Computed values

formula, space group, method, result
KSbF6 (potassium hexafluoroantimonate), R-3, HISS, bulk modulus 12 GPa
NbIr2VO8, Cmm2, PET-OMat-S (machine-learned potential), isotropic shear modulus μ (Hill approximation) 93.13 GPa; Young's modulus E in the Hill approximation 245.1 GPa; Voigt-Reuss-Hill Poisson ratio ν_VRH 0.316; longitudinal acoustic velocity (polycrystalline average) 6.544 km/s; shear sound speed (polycrystalline) 3.396 km/s; θ_D^el 505.1 K